Simulation summary

tetragonal BaPtGe2Si (I4mm, #107)
functional: DFT-r2SCAN
mean interband ε2 from 800 to 2500 nm: 27

Y2Pt3Si5 (Ibam)
functional: DFT-r2SCAN
mean interband ε2 from 800 to 2500 nm: 30